Calculated properties

Task: estimate the r²SCAN result for cubic Pb7Se8Sn (Fm-3m) (on the lattice of Pb7SnS8).
Answer: modulus of rigidity (Hill average) 35.04 GPa, Young's modulus (Voigt–Reuss–Hill average) 91.46 GPa, C11 199.0 GPa, C12 17.72 GPa, C44 16.19 GPa and Poisson's ratio from the Hill-averaged bulk and shear moduli 0.305

Task: estimate the PET-OMat-S (machine-learned potential) result for tetragonal GeIrV (P-42m) (on the lattice of TaIrGe).
Answer: modulus of rigidity (Hill average) 47.65 GPa, Young's modulus (Voigt–Reuss–Hill average) 124.0 GPa, C11 164.2 GPa, C12 75.65 GPa, C13 77.12 GPa and C33 149.3 GPa

Q: What does MACE-MPA-0 (machine-learned potential) give for tetragonal GaPd4Pt4 (I4/mmm) (on the lattice of Pt4Ni4Ga)?
A: The modulus of rigidity (Hill average) is 104.9 GPa, the Young's modulus (Voigt–Reuss–Hill average) is 289.6 GPa, the C11 is 589.6 GPa, the C12 is 269.3 GPa, the C13 is 362.3 GPa and the C33 is 478.1 GPa.

Q: What does PET-OMat-S (machine-learned potential) give for trigonal C4HfSiTa2 (P3m1) (on the lattice of Ta2TiSiC4)?
A: The modulus of rigidity (Hill average) is 53.67 GPa, the Young's modulus (Voigt–Reuss–Hill average) is 148.9 GPa, the C11 is 313.0 GPa, the C12 is 156.6 GPa, the C13 is 192.4 GPa and the C33 is 270.6 GPa.

Task: estimate the rVV10 result for trigonal Se2Si (P-3m1) (on the lattice of SiS2).
Answer: modulus of rigidity (Hill average) 41.79 GPa, Young's modulus (Voigt–Reuss–Hill average) 109.3 GPa, C11 234.2 GPa, C12 85.48 GPa, C13 41.23 GPa and C33 115.4 GPa

Q: What does MACE-MPA-0 (machine-learned potential) give for trigonal Co6NiSn2Ta2 (P3m1)?
A: The modulus of rigidity (Hill average) is 31.31 GPa, the Young's modulus (Voigt–Reuss–Hill average) is 88.88 GPa, the C11 is 246.0 GPa, the C12 is 194.6 GPa, the C13 is 119.0 GPa and the C33 is 292.8 GPa.

Q: What does PET-OMat-S (machine-learned potential) give for tetragonal Ni4Si5Ti (P4/mmm)?
A: The modulus of rigidity (Hill average) is 24.51 GPa, the Young's modulus (Voigt–Reuss–Hill average) is 69.97 GPa, the C11 is 217.2 GPa, the C12 is 113.8 GPa, the C13 is 151.1 GPa and the C33 is 180.7 GPa.

Q: What does PET-OMat-S (machine-learned potential) give for hexagonal Hf3PtSb2Zr3 (P-62m)?
A: The modulus of rigidity (Hill average) is 46.04 GPa, the Young's modulus (Voigt–Reuss–Hill average) is 122.3 GPa, the C11 is 185.8 GPa, the C12 is 81.03 GPa, the C13 is 102.6 GPa and the C33 is 131.4 GPa.

Q: What does rigid-ion Morse (force field) give for rhombohedral GeO6SnZn2 (R3)?
A: The modulus of rigidity (Hill average) is 108.9 GPa, the Young's modulus (Voigt–Reuss–Hill average) is 278.5 GPa, the C11 is 362.2 GPa, the C12 is 133.1 GPa, the C13 is 133.7 GPa and the C33 is 363.9 GPa.

Task: estimate the PET-OMat-S (machine-learned potential) result for TaCo2 (I4/mmm) (remark: doubtful: the cell is unstable against strain in DFT).
Answer: modulus of rigidity (Hill average) 63.19 GPa, Young's modulus (Voigt–Reuss–Hill average) 171.9 GPa, Poisson's ratio from the Hill-averaged bulk and shear moduli 0.360, vL (polycrystal) 4.800 km s⁻¹, transverse elastic wave velocity in the polycrystal 2.245 km s⁻¹ and Debye characteristic temperature from elastic data 318.4 K

Q: What does PBEsol give for rhombohedral AsAu3H3La3P2 (R3)?
A: The modulus of rigidity (Hill average) is 51.32 GPa, the Young's modulus (Voigt–Reuss–Hill average) is 130.0 GPa, the C11 is 197.6 GPa, the C12 is 72.06 GPa and the C13 is 55.87 GPa.

Q: What does MACE-MPA-0 (machine-learned potential) give for tetragonal CdGe4O2S12Sr4Zn (P-4)?
A: The modulus of rigidity (Hill average) is 20.01 GPa, the Young's modulus (Voigt–Reuss–Hill average) is 51.45 GPa, the C11 is 69.62 GPa, the C12 is 29.70 GPa, the C13 is 21.56 GPa and the C33 is 74.87 GPa.

Task: estimate the MACE-MPA-0 (machine-learned potential) result for monoclinic Cr2O5Sr (P2_1/m) (on the lattice of SrV2O5).
Answer: modulus of rigidity (Hill average) 17.61 GPa, Young's modulus (Voigt–Reuss–Hill average) 43.85 GPa, Poisson's ratio from the Hill-averaged bulk and shear moduli 0.245, vL (polycrystal) 3.648 km s⁻¹, transverse elastic wave velocity in the polycrystal 2.121 km s⁻¹ and Debye characteristic temperature from elastic data 288.0 K

Task: estimate the SevenNet-l3i5 (machine-learned potential) result for BaNiSnGe2 (I4mm).
Answer: modulus of rigidity (Hill average) 20.76 GPa, Young's modulus (Voigt–Reuss–Hill average) 55.91 GPa, C11 88.79 GPa, C12 49.35 GPa, C13 46.58 GPa and C33 83.67 GPa

Task: estimate the SevenNet-l3i5 (machine-learned potential) result for tetragonal Hf3Ir2Ru4Sc3 (P4/mmm).
Answer: modulus of rigidity (Hill average) 49.48 GPa, Young's modulus (Voigt–Reuss–Hill average) 136.8 GPa, C11 266.2 GPa, C12 152.5 GPa, C13 159.6 GPa and C33 276.2 GPa

Task: estimate the rigid-ion Morse (force field) result for cubic Ca3O4Sr (Pm-3m).
Answer: modulus of rigidity (Hill average) 57.30 GPa, Young's modulus (Voigt–Reuss–Hill average) 145.3 GPa, C11 232.7 GPa, C12 39.90 GPa, C44 39.89 GPa and Poisson's ratio from the Hill-averaged bulk and shear moduli 0.268

Task: estimate the SevenNet-l3i5 (machine-learned potential) result for tetragonal AgW4 (I4/m).
Answer: modulus of rigidity (Hill average) 71.74 GPa, Young's modulus (Voigt–Reuss–Hill average) 196.5 GPa, C11 372.4 GPa, C12 166.3 GPa, C13 217.7 GPa and C33 309.9 GPa

Q: What does EAM (force field) give for tetragonal CoFe14Pt (I4/mmm)?
A: The modulus of rigidity (Hill average) is 82.93 GPa, the Young's modulus (Voigt–Reuss–Hill average) is 216.7 GPa, the C11 is 246.7 GPa, the C12 is 156.9 GPa, the C13 is 156.3 GPa and the C33 is 245.7 GPa.

Task: estimate the PET-OMAD-S (machine-learned potential) result for monoclinic Cu2HgS2Se2Sn (C2).
Answer: modulus of rigidity (Hill average) 20.49 GPa, Young's modulus (Voigt–Reuss–Hill average) 55.59 GPa, Poisson's ratio from the Hill-averaged bulk and shear moduli 0.356, vL (polycrystal) 3.851 km s⁻¹, transverse elastic wave velocity in the polycrystal 1.819 km s⁻¹ and Debye characteristic temperature from elastic data 216.2 K

Task: estimate the PET-OMat-S (machine-learned potential) result for rhombohedral Hg6MgSe5Te2 (R3m).
Answer: modulus of rigidity (Hill average) 13.82 GPa, Young's modulus (Voigt–Reuss–Hill average) 37.00 GPa, C11 60.69 GPa, C12 27.96 GPa, C13 25.03 GPa and C33 66.34 GPa

Task: estimate the PET-OMat-S (machine-learned potential) result for tetragonal NbRe4W2 (I4mm).
Answer: modulus of rigidity (Hill average) 111.8 GPa, Young's modulus (Voigt–Reuss–Hill average) 297.0 GPa, C11 415.1 GPa, C12 225.1 GPa, C13 231.1 GPa and C33 388.5 GPa

Q: What does MACE-MPA-0 (machine-learned potential) give for orthorhombic MnNi5Pt2 (Cmmm)?
A: The modulus of rigidity (Hill average) is 91.73 GPa, the Young's modulus (Voigt–Reuss–Hill average) is 238.6 GPa, the Poisson's ratio from the Hill-averaged bulk and shear moduli is 0.300, the vL (polycrystal) is 5.132 km s⁻¹, the transverse elastic wave velocity in the polycrystal is 2.741 km s⁻¹ and the Debye characteristic temperature from elastic data is 392.2 K.

Q: What does MACE-MPA-0 (machine-learned potential) give for rhombohedral Co4NiSi9W (R3m)?
A: The modulus of rigidity (Hill average) is 68.94 GPa, the Young's modulus (Voigt–Reuss–Hill average) is 183.8 GPa, the C11 is 281.8 GPa, the C12 is 137.5 GPa, the C13 is 126.3 GPa and the C33 is 307.9 GPa.

Q: What does MACE-MPA-0 (machine-learned potential) give for tetragonal Ni5Ru4 (I4/mmm) (on the lattice of Fe4Ni5)?
A: The modulus of rigidity (Hill average) is 160.1 GPa, the Young's modulus (Voigt–Reuss–Hill average) is 424.1 GPa, the C11 is 600.7 GPa, the C12 is 245.4 GPa, the C13 is 338.7 GPa and the C33 is 599.8 GPa.